{"formula": "CoFe", "sg": "#65", "case": "(010) facet, 12.1 Å thick film", "xc": "RPBE", "remark": "doubtful: it includes the strain energy of another functional's geometry", "specific surface energy [J/m^2]": 2.26}
{"formula": "VNbO4", "sg": "#119", "case": "(100) facet, 3.9 Å thick film", "xc": "RPBE", "magnetization M [μ_B/atom]": 0.30}
{"formula": "CdZnO2", "sg": "#160", "case": "neutral cadmium vacancy defect (Vac_Cd), 28-site supercell", "xc": "PBEsol", "total spin moment m_s of the cell [μB]": 1.901, "maximum local spin moment [μB]": 0.258}
{"formula": "Ge3C", "sg": "P63mc", "case": "neutral C interstitial, 32-atom cell, Ge-rich", "xc": "r²SCAN", "remark": "doubtful: it includes the strain energy of another functional's geometry", "ΔE_f [eV]": 0.52}
{"formula": "PdPt5Ga2", "sg": "#139", "xc": "WC", "N(E) within ~0.4 eV of E_F [states/eV per atom]": 0.650}
{"formula": "Ga2NP", "sg": "#160", "xc": "PBEsol", "N(E) within ~0.2 eV of E_F [states/eV per atom]": 0.079}
{"formula": "LiCuAgTeS3I", "sg": "#1", "xc": "PBE", "volume per atom [Å³ per atom]": 24.8}
{"formula": "Sb4SeS2Te3", "sg": "Cm", "xc": "PBE", "excess enthalpy over a mechanical mixture of P-1 Sb4Se3Te3 and P-1 Sb4S3Te3 [meV/atom]": -1.613}